Within BEEF-vdW, ordered W1.5Mo0.5Si in Fmm2 ([100] axis strained uniaxially by -2%) is found to have a mean density of states in a window of roughly ±0.2 eV centred on EF of 0.635 states/eV per atom, an E_strain of 6.190 meV atom⁻¹ and a σ_uniaxial (tensile > 0) of -6.606 GPa.

Within r2SCAN, C7H7Cl2CuN7 in P-1 (at 1.5 GPa) is found to have a highest spin magnetic moment among all atomic sites of 0.592 μ_B.